Simulation summary

Compound, Space group, Functional, Energy of formation [eV/atom]
Ca3MgGe4O12, Pm, DFT (PBEsol), -2.32